First-principles data

Formula; Symmetry; Theory; Result
Bi2In2Se5; P-3m1; r2SCAN+rVV10; bulk modulus B_0 40 GPa
(331)-oriented SmPd2Pb surface; Fm-3m; DFT (r2SCAN); surface formation energy 1.06 J m⁻²